Calculated properties

formula & symmetry & theory & lattice thermal conductivity κ$_a$ at 300 K (Boltzmann transport, HSE06 hybrid functional) [W/m·K] & phononic thermal conductivity κ$_{ph}$ parallel to the crystallographic b axis at 300 K from the BTE at the HSE06 level [W/m·K] & HSE06 κ$_{ph}$(300 K) along the crystallographic c axis from the Peierls–Boltzmann equation [W/m·K] & phonon MFP at 50% of cumulative κ$_L$ at 300 K from the HSE06 Boltzmann transport equation [nm] & direction-averaged LTC in the isotopically pure limit at 300 K (phonon BTE at the HSE06 level) [W/m·K] & fractional four-phonon scattering rate Γ$_4$/Γ$_{tot}$ of heat-carrying phonons at 300 K from the HSE06 Boltzmann transport equation (BTE) [%] \\
\hline
SnSr$_6$O$_8$ & Fm-3m & HSE & 5.04 & 5.04 & 5.04 & 44.7 & 5.05 & 5.4 \\